At the HSE06 level, a neutral missing tantalum atom (6-fold site) in WTa2N3 [P3, trigonal] (36-atom supercell, referenced to the pure elements) (remark: doubtful: it includes the strain energy of another functional's geometry) shows a ΔEf of -0.1 eV. At the PBEsol level, neutral nickel on the platinum site (site 2 of 2) in Ni12Pt2FeMn [P4/mmm, tetragonal] (32-atom supercell, referenced to the pure elements) shows a ΔEf of 0.2 eV. According to HSE06, a neutral missing vanadium atom in V2U [Fd-3m, cubic] (24-atom simulation cell, V-rich chemical potentials) (remark: doubtful: it includes the strain energy of another functional's geometry) has a ΔEf of -1.0 eV. According to PET-MAD-S 1.6 (machine-learned potential), a neutral missing barium atom in AlZn2Ba [R3m, rhombohedral] (32-atom supercell, referenced to the pure elements) has a ΔEf of 2.5 eV. At the HSE06 level, a neutral Ga-on-Zr antisite in ZrNbGa [P4/nmm] (24-atom cell, from the pure elements) (remark: doubtful: it includes the strain energy of another functional's geometry) shows a ΔEf of 1.8 eV. At the PBEsol level, a neutral missing indium atom (site 4 of 6) in AlIn6As2Sb5 [Cm, monoclinic] (42-atom supercell, referenced to the pure elements) shows a ΔEf of 2.1 eV. According to HSE06, a neutral missing selenium atom in sodium hydroselenide (NaHSe) [Ama2, orthorhombic] (24-atom supercell, referenced to the pure elements) (remark: doubtful: it includes the strain energy of another functional's geometry) has a ΔEf of 2.3 eV. At the HSE06 level, neutral interstitial hydrogen in Ga2SSe2 [Cm, monoclinic] (30-atom supercell, referenced to the pure elements) (remark: doubtful: it includes the strain energy of another functional's geometry) shows a ΔEf of 1.6 eV. At the LDA level, a neutral Cd vacancy (site 1 of 5) in Cd5ZnS3Se3 [P3m1] (36-atom cell, from the pure elements) (remark: doubtful: it includes the strain energy of another functional's geometry) shows a ΔEf of 3.9 eV. According to PBEsol, a neutral missing barium atom in FeZrBa2O6 [I4/mmm, tetragonal] (30-atom supercell, referenced to the pure elements) has a ΔEf of 7.0 eV. At the PBEsol level, a neutral missing tantalum atom in ZnFe4Ta [F-43m, cubic] (24-atom supercell, referenced to the pure elements) shows a ΔEf of 4.4 eV. According to optB88-vdW, a neutral missing selenium atom (site 2 of 3) in Zn4Mg2S3Se3 [Pm, monoclinic] (24-atom supercell, referenced to the pure elements) (remark: doubtful: it includes the strain energy of another functional's geometry) has a ΔEf of 3.6 eV.